Calculated properties

Q: What does LAK on r2SCAN geometries give for an O atom (bonded to 3 In at 2.07 to 2.12 Å) in amorphous In-Ga oxide (In:Ga = 2:1) (defect-free, quenched sample 7) (remark: such values missed their lab check; a learned potential made the glass; the sign means little, as η is near 1)?
A: The C_Q(¹⁷O) is -3.39 MHz.

Q: What does r2SCAN with semicore states give for an O atom (bonded to 3 In and 1 Ga at 2.00 to 2.32 Å) in indium gallium oxide (amorphous, 1 In per 2 Ga) (defect-free, quenched sample 7) (remark: such values missed their lab check; a learned potential made the glass; the sign means little, as η is near 1)?
A: The C_Q(¹⁷O) is -1.88 MHz.

Q: What does HSE06 on r2SCAN geometries give for an O atom (bonded to 4 In; 3.43 Å from the defect) at an O vacancy (charge 0; the missing O was bonded to 1 In, 1 Ga and 1 Zn; nearest metals In at 1.8 Å, Ga at 2.5 Å, Zn at 2.6 Å, Zn at 2.7 Å and In at 3.3 Å) in amorphous In-Ga-Zn oxide (In:Ga:Zn = 3:2:1) (remark: such values missed their lab check; a learned potential made the glass; it may ionize in a larger cell)?
A: The C_Q(¹⁷O) is -1.88 MHz.

Q: What does r2SCAN give for an O atom (bonded to 3 In and 1 Zn; 3.66 Å from the defect) at an O vacancy holding one H (charge +1; as H on metal; the missing O was bonded to 3 In and 1 Zn; nearest metals In at 2.0 Å, Zn at 2.2 Å, In at 2.2 Å, In at 2.7 Å and Zn at 3.3 Å) in indium zinc oxide (amorphous, 2 In per 1 Zn) (remark: such values missed their lab check; a learned potential made the glass)?
A: The C_Q(¹⁷O) is -1.88 MHz and the ηQ is 0.42.

Task: estimate the HSE06 on r2SCAN geometries result for an O atom (bonded to 1 Ga and 3 Zn; 2.48 Å from the defect) at an O vacancy (charge 0; the missing O was bonded to 1 Ga and 2 Zn; nearest metals Zn at 1.3 Å, Ga at 1.6 Å, Zn at 2.2 Å, Zn at 3.4 Å and Ga at 3.4 Å) in amorphous Ga-Zn oxide (Ga:Zn = 1:2) (remark: such values missed their lab check; a learned potential made the glass).
Answer: C_Q(¹⁷O) 2.64 MHz

Q: What does r2SCAN give for an O atom (bonded to 3 Ga; 2.89 Å from the defect) at an O vacancy holding one H (charge +1; as H on metal; the missing O was bonded to 2 Ga and 1 Zn; nearest metals Ga at 1.7 Å, Ga at 2.2 Å, Zn at 2.7 Å, Ga at 2.9 Å and Ga at 3.5 Å) in non-crystalline In–Ga–Zn oxide with [In]:[Ga]:[Zn] = 1:4:1 (remark: such values missed their lab check; a learned potential made the glass)?
A: The C_Q(¹⁷O) is 6.30 MHz and the ηQ is 0.03.